DFT results

bcc W(110) with 7.9 N atoms per nm², deposited at random and annealed, mean of 2 samples, 114 Å² surface cell / r2SCAN / average interfacial W-N bond length (added atoms to substrate) 2.01 Å